Calculated properties

Formula  Space group  Case  Functional  Volume per atom [Å³ per atom]
NaV2F6  P4/nbm  -  DFT (r2SCAN)  13.2
Cs3SbS2F4  P1  -  r²SCAN+rVV10  26.5
cubic perovskite CsSnBr3  -  -  r²SCAN+rVV10  38.5
ThHfTa2C4  P63/mmc  no spin  DFT (r2SCAN)  12.9